DFT results

Calculations on one HF molecule in borosilicate glass with four B to 15 Si (modelled as Si30B8O72) (at one cell's lowest site, centred 2.69 Å from the nearest atom of the undisturbed glass, closest contact H to O 1.75 Å, at rest) with r²SCAN+rVV10 (remark: the glass is a bond-switching model) yield a Bader charge of the molecule of -0.04 e, a bond length in the molecule of 0.949 Å, a largest displacement of an atom of the glass of 0.14 Å and a strain energy of the glass of 0.07 eV. With r²SCAN+rVV10, we obtain for one H2O molecule in vitreous ZrSiO4 (at one cell's bottleneck, in a ring of 4 Zr, 3 Si and 7 O atoms, centred 1.6 Å from the nearest atom of the undisturbed glass, closest contact H to O 1.71 Å, at the transition state) (remark: a learned potential made the glass; for the intact gas, which may also react with the glass) a Bader charge of the molecule of -0.02 e, a longest bond length in the molecule of 0.990 Å, a largest displacement of an atom of the glass of 1.09 Å and a strain energy of the glass of 1.03 eV. Calculations on one NO molecule in amorphous SiBCN network in which 8% of the atoms are hydrogen (simulation cell Si28B24N54C8H10) (at one cell's bottleneck, in a ring of 5 Si, 2 B and 7 N atoms, centred 1.27 Å from the nearest atom of the undisturbed glass, closest contact N to H 2.08 Å, at the transition state) with r²SCAN+rVV10 (remark: the glass is a bond-switching model; the search can miss sites where the gas takes an electron or reacts; for the intact gas, which may also react with the glass) yield a Bader charge of the molecule of -0.25 e, a share of the free molecule's spin that stays on it of 0.97, a bond length in the molecule of 1.189 Å, a largest displacement of an atom of the glass of 0.88 Å and a strain energy of the glass of 0.45 eV. With r²SCAN+rVV10, we obtain for one triplet O2 molecule in vitreous Al3O3N (at the top of the barrier in one periodic cell's bottleneck, closest contact 2.01 Å between O of the gas and Al of the glass, opening centred 1.08 Å from the nearest atom of the undisturbed structure) (remark: a learned potential made the glass; bonds of the glass change; the search can miss sites where the gas takes an electron or reacts; for the intact gas, which may also react with the glass; the gas is partly an ion, which semilocal DFT favours; some of the gas's spin passes to the glass; the barrier is only a lower bound for its path) a Bader charge of the molecule of -0.64 e, a share of the free molecule's spin that stays on it of 0.70, a bond length in the molecule of 1.314 Å, a largest displacement of an atom of the glass of 2.10 Å and a strain energy of the glass of 2.85 eV. With r²SCAN+rVV10, we obtain for one triplet O2 molecule in vitreous Hf2Si2O5N2 (at one cell's bottleneck, in a ring of 2 Hf, 4 Si, 2 N and 4 O atoms, centred 1.84 Å from the nearest atom of the undisturbed glass, closest contact O to O 2.32 Å, at the transition state) (remark: a learned potential made the glass; the search can miss sites where the gas takes an electron or reacts; for the intact gas, which may also react with the glass) a Bader charge of the molecule of -0.19 e, a share of the free molecule's spin that stays on it of 0.91, a bond length in the molecule of 1.237 Å, a largest displacement of an atom of the glass of 0.61 Å and a strain energy of the glass of 1.11 eV. With r²SCAN+rVV10, we obtain for one H2 molecule in amorphous GeSe2 (at one cell's lowest site, centred 3.15 Å from the nearest atom of the undisturbed glass, closest contact H to Se 3.05 Å, at rest) (remark: a learned potential made the glass) a Bader charge of the molecule of -0.02 e, a bond length in the molecule of 0.748 Å, a largest displacement of an atom of the glass of 0.05 Å and a strain energy of the glass of 0.00 eV.